First-principles data

We ran r²SCAN on Cu2AuNbSe4 in P-42m and found that its mass per unit volume is 6.27 g/cc, its energy relative to the most stable decomposition products is 12 meV/atom and its cohesive energy per atom is 4.01 eV per atom. When Tl3AsO4 in P-3 is calculated with r2SCAN+rVV10, the enthalpy of formation is -1.2 eV per atom. When SrCaIBr3 in No. 7 is calculated with r2SCAN+rVV10 (remark: without LO-TO splitting), the highest-frequency Γ mode without LO–TO splitting is 209 cm⁻¹. We ran HSE on Sr4As2O in No. 139 and found that its calculated min. direct gap is 1.90 eV. We ran a learned potential, harmonic, on a structure that the potential relaxed and DFT didn't on KZrBO4 in Pnma and found that its lowest zone-center optical phonon frequency (MLIP, imaginary shown as negative) is 17 cm⁻¹, its highest zone-centre mode wavenumber from an ML force field neglecting LO/TO splitting is 1322 cm⁻¹, its MLIP-predicted frequency of the softest cell-doubling mode (negative for an unstable mode) is 41 cm⁻¹, its largest imaginary phonon frequency from a machine-learning potential (given as negative, 0 if none) is 0 cm⁻¹, its MLIP maximum phonon frequency is 1393 cm⁻¹ and its mean phonon frequency ⟨ω⟩ (MLIP) is 449 cm⁻¹. We ran r²SCAN on LiCdScF6 in P-31c and found that its mean atomic volume is 13 Å3/atom. We ran r2SCAN+rVV10 on indium(II) sulfide in No. 166 and found that its enthalpy of formation is -0.6 eV per atom. Measurements on InS (Pnnm) find a formation enthalpy of -138.1 kJ/mol, or -0.7157 eV/atom (298.15 K). We ran r²SCAN on La6WO12 in No. 148 and found that its enthalpy of formation is -3.5 eV per atom. As measured, La6WO12 (phase not stated) has a formation enthalpy of -6412 kJ/mol.